DFT results

With r²SCAN+rVV10, we obtain for PrRhCd$_{2}$ [Fm$\bar{3}$m, #225] a ρ$_{calc}$ of 9.14 g/cc and a DOS at the Fermi level of 1.039 per eV per atom.

With DFT-r2SCAN, we obtain for CsCl-type NdZn a ρ$_{calc}$ of 7.05 g/cc, a ΔE vs. competing phases of -17 meV/atom and a DOS at the Fermi level of 1.04 per eV per atom.

Calculations on La$_{3}$RuN [Pnma, #62] with DFT-r2SCAN yield a ρ$_{calc}$ of 7.41 g/cc, a ΔE vs. competing phases of 11 meV/atom, a cohesive energy of 5.36 eV/atom and a DOS at the Fermi level of 0.54 per eV per atom.

With DFT-r2SCAN, we obtain for Ce$_{2}$RuN$_{3}$ [Immm, #71] a ρ$_{calc}$ of 8.43 g/cc, a ΔE vs. competing phases of -81 meV/atom, a cohesive energy of 6.08 eV/atom and a DOS at the Fermi level of 0.58 per eV per atom.